Calculated properties

At the PBEsol on r2SCAN geometries level, the recoil ejection of H from the surface of initially clean asymmetric-dimer Si(100)-p(2×2) with HF added to a coverage of 5.1 × 10¹⁴ cm⁻² (PKA: outermost H with 1 H–Si bond to the surface, direction: outward normal, cell: 1.18 nm², temperature: 0 K) (remark: the same calculation in r2SCAN missed its lab check on differences between elements' cohesive energies) shows an energy to remove a neutral H atom to infinity without relaxation of 3.51 eV.